First-principles data

Task: estimate the r2SCAN meta-GGA result for a single Hf adatom on D022-Al3Hf(112) with Al termination (top atoms rearranged into the most stable geometry found in the bulk-terminated surface cell) (remark: this method missed its lab check on pure metals' adatoms; its lowest form is Hf on Al's site plus Al adatom; a lower path may exist; no saddle was resolved above the path's highest minimum; the saddle point is unconfirmed; uses lower magnetic states in which it wasn't relaxed).
Answer: saddle-point energy relative to the unreconstructed defect (across [11-1]) 0.53 eV

Task: estimate the DFT (PBEsol) result for the Sc vacancy on Si-terminated CrB-type ScSi(110) (ideal cut, lowest-energy termination) (remark: the same calculation in r2SCAN missed its lab check on pure metals' adatoms; its lowest form is 2 × Si vacancy plus Sc vacancy plus 2 × Si adatom; a lower path may exist; a lower form of the defect may exist; this ideal face wouldn't be stable in equilibrium).
Answer: saddle-point energy relative to the unreconstructed defect (across [001]) 5.54 eV

Q: What does RPBE give for Al on Zr's site paired with one Zr vacancy in ZrAl [Cmcm] (remark: the same calculation in r2SCAN missed its lab check on diffusion in compounds; its lowest form is Al vacancy plus 2 × Al on Zr's site)?
A: The saddle-point energy relative to the unreconstructed defect (along c) is 1.43 eV.